Computed values

Within r2SCAN+rVV10, HgAu2SeS (P3_1) is found to have a calculated direct gap Eg^dir of 2.19 eV.

Cs2PoO3 (P-3) was studied in GGA-PBE, where its calculated direct gap Eg^dir equals 3.47 eV.

cesium lead bismuth fluoride (CsPbBiF6) (Cmcm) was studied in HSE, where its calculated direct gap Eg^dir equals 5.28 eV.

ZrTeBr6 (C2) was studied in optB86b-vdW, where its calculated direct gap Eg^dir equals 1.16 eV.